Computed values

According to G0W0 and the Wannier-Mott model, for the lowest exciton, which may be dark or indirect, chalcopyrite AgInSe2 [I-42d, #122] (based on the r²SCAN-rVV10 crystal structure) (remark: with the binding by the Wannier–Mott model) has a computed optical gap of 1.08 eV. In the lab, AgInSe2 (I-42d) shows a band gap of 1.18 eV.

At the G0W0 and the Wannier-Mott model, for the lowest exciton, which may be dark or indirect level, stibnite S3Sb2 (based on the r²SCAN-rVV10 crystal structure) (remark: estimated for the indirect exciton, with the direct one at 2.00 eV, and with the binding by the Wannier–Mott model) shows a computed optical gap of 1.87 eV. As measured, it has a band gap of 1.72 eV (stibnite).